Calculated properties

Formula, Space group, System, Theory, Remark, Result
InGaPAs, Pmm2, -1.2% uniaxial strain along [001], DFT (r2SCAN), -, maximum first-shell bond length around gallium 2.461 angstrom; ⟨ε⊥⟩ 0.408 %
GaBr₂I, P-1, -, HSE06+D3, -, maximum first-shell bond length around gallium 2.284 angstrom
AlGaS₂Se, Cm, +0.5% biaxial strain in the (100) plane, DFT (r2SCAN), -, maximum first-shell bond length around gallium 2.431 angstrom; perpendicular strain ε⊥ along the (100) normal -0.152 %
ordered In₀.₅Ga₀.₅S, P2₁/m, +1.6% biaxial strain in the (010) plane, hybrid DFT (HSE06), -, maximum first-shell bond length around gallium 2.369 angstrom; perpendicular strain ε⊥ along the (010) normal -0.124 %
GaBiO₃, Cm, +2% biaxial strain in the (001) plane, hybrid DFT (HSE06), -, maximum first-shell bond length around gallium 2.028 angstrom; perpendicular strain ε⊥ along the (001) normal -1.675 %
Ag2Ga2GeO6, C2/m, at 3 GPa, DFT (PBEsol), -, maximum first-shell bond length around gallium 2.000 angstrom; volume change -2.435 %
Ga₄MgO₇, C2/c, at 6 GPa, DFT (r2SCAN), -, maximum first-shell bond length around gallium 1.867 angstrom; volume change -4.346 %
AlGa₄As₃N₂, C2, at 12 GPa, hybrid DFT (HSE06), -, maximum first-shell bond length around gallium 1.956 angstrom; volume change -8.810 %
Rh3Pd3Zn3InGa2, Cmm2, at 4 GPa, DFT (r2SCAN), -, maximum first-shell bond length around gallium 3.088 angstrom; volume change -2.157 %
HgGa2S2Se2, C2, -, DFT (r2SCAN), -, maximum first-shell bond length around gallium 2.420 angstrom
ordered LaAl₀.₂₅Ga₀.₇₅, Cm, +1% biaxial strain in the (001) plane, DFT (r2SCAN), -, maximum first-shell bond length around gallium 2.656 angstrom; perpendicular strain ε⊥ along the (001) normal -0.846 %
ordered Ga₂Te₁.₅Se₁.₅, P1, at 2 GPa, DFT (r2SCAN), -, maximum first-shell bond length around gallium 2.649 angstrom; volume change -5.817 %
TiGaSi, Cmcm, -2.4% biaxial strain in the (001) plane, DFT (r2SCAN), -, maximum first-shell bond length around gallium 3.133 angstrom; perpendicular strain ε⊥ along the (001) normal 1.389 %
Ga₃V₂Ti, Cmmm, +2.4% uniaxial strain along [010], DFT (r2SCAN), -, maximum first-shell bond length around gallium 2.820 angstrom; ⟨ε⊥⟩ -0.879 %
AlGaIn₂Se₄, C2, +1.5% biaxial strain in the (001) plane, DFT (r2SCAN), -, maximum first-shell bond length around gallium 2.427 angstrom; perpendicular strain ε⊥ along the (001) normal -1.437 %
GaIn₃P₂Sb₂, C2, +2% biaxial strain in the (100) plane, DFT (r2SCAN), -, maximum first-shell bond length around gallium 2.680 angstrom; perpendicular strain ε⊥ along the (100) normal -2.114 %
GaBiO4, Cmmm, -, DFT (r2SCAN), -, maximum first-shell bond length around gallium 2.012 angstrom
CuSn2GaO4, C2/m, +1% uniaxial strain along [001], hybrid DFT (HSE06), -, maximum first-shell bond length around gallium 2.094 angstrom; ⟨ε⊥⟩ -0.097 %
Li3Sc3Ag3Al2Ga, Imm2, +1% biaxial strain in the (001) plane, DFT (r2SCAN), -, maximum first-shell bond length around gallium 2.825 angstrom; perpendicular strain ε⊥ along the (001) normal -1.039 %
Ga₃Rh₆Zr₂Hf, Immm, at 5 GPa, DFT (r2SCAN), -, maximum first-shell bond length around gallium 2.961 angstrom; volume change -2.347 %
ordered Al₀.₈Ga₀.₂N, Immm, -2.4% biaxial strain in the (001) plane, DFT (r2SCAN), -, maximum first-shell bond length around gallium 2.068 angstrom; perpendicular strain ε⊥ along the (001) normal 0.820 %
AlGaSc₂N₄, C2/m, at 2 GPa, DFT (r2SCAN), -, maximum first-shell bond length around gallium 2.138 angstrom; volume change -0.857 %
Ga₃NAs₂, I-4m2, +1% biaxial strain in the (001) plane, DFT (r2SCAN), doubtful: the result may have an error that comes from the set-up or the analysis, maximum first-shell bond length around gallium 2.397 angstrom
ordered V₅In₀.₅Ga₀.₅, C2/m, -2% biaxial strain in the (100) plane, DFT (r2SCAN), -, maximum first-shell bond length around gallium 3.035 angstrom; perpendicular strain ε⊥ along the (100) normal 1.848 %
GaInS₃, Cmc2₁, -, r2SCAN+D3(BJ), -, maximum first-shell bond length around gallium 2.329 angstrom
GaInNAs, Pmn21, -3% biaxial strain in the (001) plane, DFT (r2SCAN), -, maximum first-shell bond length around gallium 1.928 angstrom; perpendicular strain ε⊥ along the (001) normal 3.279 %
GaIn₅As₃PSb₂, P1, -1.2% biaxial strain in the (010) plane, DFT (r2SCAN), -, maximum first-shell bond length around gallium 2.500 angstrom; perpendicular strain ε⊥ along the (010) normal 1.209 %
GaIn4P2As3, Imm2, +1% biaxial strain in the (001) plane, DFT (r2SCAN), -, maximum first-shell bond length around gallium 2.502 angstrom; perpendicular strain ε⊥ along the (001) normal -1.047 %
ordered Ga₀.₂₅Al₀.₇₅N, Amm2, -, DFT (r2SCAN), -, maximum first-shell bond length around gallium 1.949 angstrom
GaInO₃, Cmc2₁, -, r2SCAN+D3(BJ), -, maximum first-shell bond length around gallium 1.967 angstrom
AlGa₃PSb₃, Cm, +1% biaxial strain in the (010) plane, DFT (r2SCAN), -, maximum first-shell bond length around gallium 2.717 angstrom; perpendicular strain ε⊥ along the (010) normal -0.522 %
GaAlBaSe₄, Ama2, +3% uniaxial strain along [001], DFT (r2SCAN), -, maximum first-shell bond length around gallium 2.458 angstrom; ⟨ε⊥⟩ -0.706 %